{"compound": "antiparallel heterostructure with CdI2-type ZnBr2 as the upper layer and ZrSe2 as the lower layer, AbC BaC stacked", "system": "sites lettered from the bottom, anions in capitals, strained to a common lattice", "method": "DFT-LDA", "remark": "not checked against measurements; rough, as the gap is nearly or fully closed", "computed E_g [eV]": 0.1}
{"compound": "aqueous oxidation of the Si-Si bond of SiF3-SiH2CH3 (a cluster model of carbon-doped silicon) by HO2⁻", "system": "3 further explicit waters, etchant at 1 mol/L, an alternative to the lowest path found, multistep oxidation", "method": "ωB97M-V/SMD//B3LYP-D4", "remark": "this method missed its lab check; rough, as a constrained structure stands in for a saddle", "maximum Gibbs energy rise from the reactants or any minimum to a later transition state at 25 °C [kJ/mol]": 73.4}
{"compound": "amorphous In-Ga-Zn oxide (In:Ga:Zn = 2:1:2)", "system": "O atom (bonded to 1 Ga and 2 Zn; to 1 In, 1 Ga and 2 Zn without the defect; 1.64 Å from the defect) at interstitial H (charge +1; as a hydroxyl; nearest metals Ga at 2.5 Å, Ga at 2.5 Å, Zn at 2.6 Å, In at 2.7 Å and In at 2.7 Å)", "method": "LAK on r2SCAN geometries", "remark": "such values missed their lab check; a learned potential made the glass; includes a lasting rearrangement of the glass", "¹⁷O NMR quadrupolar coupling parameter C_Q [MHz]": -4.05}
{"compound": "Ta", "space_group": "Im-3m", "system": "randomly placed Sn atoms on Ta sites, 12.0 per 100 lattice sites", "method": "GGA-PBEsol", "D_calc [g cm⁻³]": 16.1, "volumetric strain with respect to the ideal crystal with an equal number of sites (error bar of at least 0.5 percentage points) [%]": 2.3}